When an adatom of C on free-standing monolayer InSe is calculated with r2SCAN+rVV10 + SOC (remark: the same atoms are lower as another defect; such values missed their lab check), the trap level Et − Ev (0/−) is 1.64 eV, the trap depth Ec − Et (0/−) is 0.41 eV and the vacuum-aligned ε(0/-1) is -4.60 eV.
We ran r2SCAN with HSE06 band edges on boron-site phosphorus in BN (#216) (remark: an unsure finite-size correction; the host's gap may be too narrow) and found that its trap level Et − Ev (2+/+) is 4.31 eV and its trap depth Ec − Et (2+/+) is 1.48 eV.
When a complex of carbon-site nitrogen and carbon-site boron in 4H-SiC (#186) (most favourable atomic arrangement for each defect charge) is calculated with DD-r2SCAN (remark: its two charges lie on unlike sites or axes; not checked against measurements), the trap level Et − Ev (+/0) is 0.44 eV, the pressure dependence of the (+1/0) level above EV, d(ET − EV)/dP is 2 meV/GPa and the rate of change with pressure of EC − ET for the (+1/0) level is 1 meV/GPa.
When silicon-site tantalum in alpha-Si3N4 (#159) (6c site, 4-fold coordinated by nitrogen, average site–N distance 1.74 Å) is calculated with DD-RSH-CAM (remark: spin-orbit coupling matters here, and is left out; less sure for a partly filled d or f shell; the carriers may be the host's own; a charge may not be stable; this method missed its lab check), the trap level Et − Ev (3−/4−) is 6.58 eV and the trap depth Ec − Et (3−/4−) is 0.67 eV.
We ran DD-r2SCAN on the aluminum vacancy in corundum (Al2O3) (μ_tot(q = -2) = 1 μB, μ_tot(q = -3) = 0 μB) and found that its trap level Et − Ev (2−/3−) is 2.97 eV and its trap depth Ec − Et (2−/3−) is 7.18 eV.
When arsenic-site molybdenum in As2Se3 (#12) (4i Wyckoff site, 6 Se neighbours, mean distance 2.68 Å) is calculated with HSE06 (remark: less sure for a partly filled d or f shell; this method missed its lab check), the trap level Et − Ev (+/0) is 0.28 eV and the trap depth Ec − Et (+/0) is 0.74 eV.
We ran r2SCAN on As on Si's site in alpha-quartz SiO2 (P3221) (net spin 0 μB at charge +1 and 1 μB at charge 0) (remark: one charge is never the lowest (negative U); this method missed its lab check) and found that its trap level Et − Ev (+/0) is 3.41 eV and its trap depth Ec − Et (+/0) is 3.19 eV.
We ran r2SCAN+rVV10 + SOC on 1T-SnS2 (monolayer, free-standing), defect: Ag adatom (remark: a carrier spreads over the cell; such values missed their lab check) and found that its trap level Et − Ev (0/−) is 2.19 eV, its trap depth Ec − Et (0/−) is -0.23 eV and its vacuum-aligned ε(0/-1) is -4.92 eV.
We ran G0W0@r2SCAN + r2SCAN+rVV10 relaxation energies on Ge on P's site in In4AsP3 (P-43m) (an ordered alloy) (remark: not converged with the cell's size; not checked against measurements) and found that its trap level Et − Ev (0/−) is 0.18 eV.
We ran HSE06 on Si on La's site next to interstitial O in hexagonal La2O3 (P-3m1) (in its lowest form at each charge) (remark: the pair may not be bound; not checked against measurements) and found that its trap level Et − Ev (2+/+) is 1.08 eV, its pressure dependence of the (+2/+1) level above EV, d(ET − EV)/dP is 8 meV/GPa and its rate of change with pressure of EC − ET for the (+2/+1) level is -2 meV/GPa.
We ran DD-r2SCAN on a complex of nitrogen-site fluorine and nitrogen-site fluorine in hexagonal GaN (most favourable atomic arrangement for each defect charge) (remark: not checked against measurements) and found that its trap level Et − Ev (2+/0) is 2.80 eV, its pressure dependence of the (+2/0) level above EV, d(ET − EV)/dP is -6 meV/GPa and its rate of change with pressure of EC − ET for the (+2/0) level is 44 meV/GPa.
We ran r2SCAN on an interstitial Mo impurity in hydrogenated silicon carbonitride dielectric (amorphous SiCN:H, [H] = 39 at.%) (averaged over the lowest-energy site in each cell) (remark: not checked against measurements; the glass is a bond-switching model; inside a band) and found that its trap level Et − Ev (3+/2+) is -0.47 eV.
When free-standing 1T-SnSe2 monolayer with Te at the Se site is calculated with rev-vdW-DF2 (remark: such values missed their lab check), the trap level Et − Ev (2+/0) is -0.28 eV, the trap depth Ec − Et (2+/0) is 0.99 eV and the vacuum-aligned ε(+2/0) is -6.45 eV.
When O2-substituted 1T-ZrS2 single layer, O2 on the S sublattice, free-standing is calculated with r2SCAN+rVV10 (remark: the carrier is lower when delocalised; the same atoms are lower as another defect; one charge is never the lowest in HSE06 (negative U); such values missed their lab check), the trap level Et − Ev (2+/+) is -0.08 eV, the trap depth Ec − Et (2+/+) is 1.61 eV, the vacuum-aligned ε(+2/+1) is -6.88 eV, the trap level Et − Ev (+/0) is -0.47 eV, the trap depth Ec − Et (+/0) is 2.01 eV and the vacuum-aligned ε(+1/0) is -7.27 eV.
When germanium-site iron in zinc-blende GeSi is calculated with DD-RSH-CAM (remark: less sure for a partly filled d or f shell; a charge may not be stable; this method missed its lab check), the trap level Et − Ev (−/2−) is 0.96 eV and the trap depth Ec − Et (−/2−) is 0.05 eV.
When a complex of hydrogen at an interstitial site and platinum on a lattice site in diamond cubic Si (#227) (μ_tot(q = +1) = 0 μB, μ_tot(q = 0) = 1 μB) is calculated with r2SCAN (remark: this method missed its lab check), the trap level Et − Ev (+/0) is 0.16 eV and the trap depth Ec − Et (+/0) is 0.61 eV.